First-principles data

Task: estimate the DFT-r2SCAN result for Ge incorporated on the P sublattice (Ge_P) in Ga3PAs2 (Cm) (1 in 6) (remark: doubtful: it includes the strain energy of another functional's geometry).
Answer: substitution energy 1.64 eV

Q: What does DFT-PBE give for a neutral missing Ga atom (v_Ga) in ordered In0.5Ga0.25Al0.25Sb (R3m) (32-atom cell, from the pure elements) (remark: doubtful: it includes the strain energy of another functional's geometry)?
A: The formation energy is 1.45 eV.

Task: estimate the DFT-PBEsol result for an ultrathin sheet of SnSSe (remark: doubtful).
Answer: electron affinity 5.39 eV

Q: What does WC give for rock-salt PbTe (Fm-3m)?
A: The formation energy is -0.37 eV/atom.
When it is measured, the formation enthalpy is -73.2 kJ/mol, or -0.379 eV/atom (B1, 298 K).

Q: What does DFT-PBE give for AlP (R-3m)?
A: The volume is 21.5 Å³/atom.

Task: estimate the r2SCAN+D4 result for a neutral Li-on-Al antisite in LiAlSi (P4/nmm) (24-atom cell).
Answer: density of states within about 0.4 eV of the Fermi level 0.188 states/eV per atom

Task: estimate the DFT-HSE06 result for Cl incorporated on the Se sublattice (Cl_Se) (site 3 of 4) in TiSnSe4 (P3m1) (1 in 16).
Answer: calculated widest gap near the Fermi level 0.681 eV and calculated gap between filled and empty levels 0.000 eV

Q: What does rSCAN give for a (100) slab of β-GaAlO3 (11.8 Å film) (remark: doubtful: it includes the strain energy of another functional's geometry)?
A: The surface energy is 0.69 J/m2.

Q: What does DFT-PBE give for chalcopyrite AgAlS2 (I-42d)?
A: The lattice constant a is 5.739 Å and the lattice constant c is 10.50 Å.
In the lab, it shows a = 5.707, c = 10.28 Å (chalcopyrite, 298 K).

Q: What does RPBE give for an ultrathin sheet of WRe2S6?
A: The density of states within about 0.4 eV of the Fermi level is 0.675 states/eV per atom.

Q: What does rev-vdW-DF2 give for a (110)-oriented film of PbSe (about 13 Å thick, with Ge for the outermost Pb)?
A: The ionization energy is 5.44 eV.

Task: estimate the PW91 result for Se incorporated on the Sb sublattice (Se_Sb) (site 2 of 2) in In5Sb4Bi (Imm2) (12.5% Se).
Answer: calculated gap between filled and empty levels 0.000 eV

Q: What does PBE+D3(BJ) give for VSnSe4 (C2/m)?
A: The lattice constant a is 12.90 Å, the lattice constant b is 3.563 Å, the lattice constant c is 6.673 Å, the density is 6.027 g/cm³, the mean distance to the nearest neighbour is 2.541 Å and the β of the conventional cell is 119.3 °.

Task: estimate the DFT-PBEsol result for a (100) slab of rutile GeO2 (P42/mnm) (13.3 Å film).
Answer: calculated smallest direct gap 1.876 eV
In experiments on bulk GeO2 (rutile, P42/mnm), the band gap is 4.6 eV.

Task: estimate the WC result for Ag (remark: doubtful).
Answer: density of states within about 0.2 eV of the Fermi level 0.264 states/eV per atom

Q: What does DFT-PBE give for cubic perovskite KNiF3 (Pm-3m)?
A: The lattice constant a is 4.055 Å.
As measured, it has a = 4.013 Å (E2_1 (perovskite type)).

Q: What does optB86b-vdW give for N substituting for C (site 1 of 3) in HfTa4C5 (R-3m) (20% N)?
A: The density of states within about 0.4 eV of the Fermi level is 0.285 states/eV per atom.

Q: What does SevenNet-0 (machine-learned potential) give for LaAl2Pb2 (P-3m1)?
A: The bulk modulus is 43 GPa.

Q: What does PET-OMat-S (machine-learned potential) give for a (010) slab of Zr2NiZnAl2 (C2/m) (7.6 Å film)?
A: The surface energy is 1.71 J/m2.

Q: What does DFT-PBEsol give for a (110) slab of CsCl-type CsI (Pm-3m) (15.9 Å film)?
A: The ionization energy is 4.96 eV.
Experiment gives CsI (Pm-3m) an ionisation energy of 6.4 eV (photoemission threshold).

Q: What does DFT-PBE give for a (100) slab of CoNiSi2 (Pmn21) (4.7 Å film)?
A: The mean distance to the nearest neighbour is 2.244 Å, the distance between the film's outermost nuclei is 3.059 Å and the shortest distance between two atoms is 2.226 Å.

Task: estimate the PBE+D4 result for NaAuO2 (C2/m) (remark: doubtful: it includes the strain energy of another functional's geometry).
Answer: formation energy -0.78 eV/atom

Q: What does DFT-PBE give for a neutral Sn-on-Te antisite defect (Sn_Te) (6-fold site) in ordered Sn0.25Ge0.75Se0.5Te0.5 (Pm) (32-atom cell)?
A: The mean outward shift of the defect site's first shell of neighbours is -0.055 Å and the largest shift of a host atom is 0.238 Å.

Task: estimate the DFT-PBE result for Si substituting for C (site 1 of 2) in Zr3C2 (R3m) (7.14% Si).
Answer: lattice constant a 3.383 Å, lattice constant c 24.46 Å, mean distance from the doped site to its 6 nearest neighbours 2.549 Å and change in volume per atom 2.329 %

Task: estimate the DFT-PBEsol result for a (11-20) slab of FePd (R-3m) (5.3 Å film) (remark: doubtful: differences from other cells or methods may come from unequal k-meshes, smearings or other settings).
Answer: largest spin moment on one atom 3.012 μB

Task: estimate the DFT-PBEsol result for W2MoSi6 (C222).
Answer: volume 13.3 Å³/atom

Task: estimate the PW91 result for a (010) slab of AgAl3 (C2/m) (5.9 Å film).
Answer: density of states within about 0.2 eV of the Fermi level 0.612 states/eV per atom

Task: estimate the vdW-DF-C09 result for a neutral missing Al atom (v_Al) in In2AlP3 (P3m1) (24-atom cell).
Answer: calculated widest gap near the Fermi level 0.936 eV and calculated gap between filled and empty levels 0.000 eV

Task: estimate the DFT (LDA) result for a (010) slab of TaFeP (Pnma) (7.1 Å film) (remark: doubtful).
Answer: mean distance to the nearest neighbour 2.297 Å, distance between the film's outermost nuclei 5.546 Å and shortest distance between two atoms 2.153 Å

Q: What does DFT-PBEsol give for B2 BeCo?
A: The density of states within about 0.4 eV of the Fermi level is 0.883 states/eV per atom, the spin polarisation near the Fermi level is -41.72 %, the largest spin moment on one atom is 0.404 μB, the Drude plasma energy (mean over directions) is 7.183 eV and the resistivity times mean free path, ρλ (mean over directions) is 4.726 10⁻¹⁶ Ω m².

Q: What does DFT-PBEsol give for a (10-10)-oriented film of In2BiTe3 (about 8 Å thick ({211} on the underlying cubic axes), with Y for the outermost In)?
A: The work function is 4.93 eV.

Task: estimate the DFT-PBE result for TiSi (Cmmm) (under +1.2% of biaxial strain in the (100) plane).
Answer: density of states within about 0.4 eV of the Fermi level 0.583 states/eV per atom